crystal	system	functional	remark	result
amorphous Ga-Zn oxide (Ga:Zn = 5:1)	Zn atom (neighbours O at 1.92, 1.92 and 1.96 Å; H at 1.62 Å; nearest metal Ga at 2.85 Å; 1.62 Å from the defect) at interstitial H (charge -1; as H on metal; nearest metals Zn at 1.6 Å, Ga at 1.8 Å, Ga at 2.7 Å, Ga at 2.8 Å and Ga at 2.8 Å)	HSE06 ΔSCF on r²SCAN geometries	not checked against measurements; a learned potential made the glass; usually not the lowest form at this charge; without the cell's charged background, about 0.2 eV higher per unit of positive charge	core-level Zn 2p binding-energy shift (relative to its element's mean in the defect-free film) 0.14 eV
the aqueous cleavage of the Si-O bond of Si(OSiH3)2(O⁻)-OSiH3 (a cluster model of SiO2 in an alkali) by OH⁻	3 further explicit waters, etchant at 1 mol/L, associative path	r²SCAN-D4/SMD//B3LYP-D4	this method missed its lab check; continuum solvation is poor at so high a charge	Gibbs energy barrier at 25 °C (largest rise from the reactants or any minimum reached first) 70.9 kJ/mol; log10 of the Eyring rate per bond in s⁻¹ (25 °C, 1 mol/L of etchant) 0.4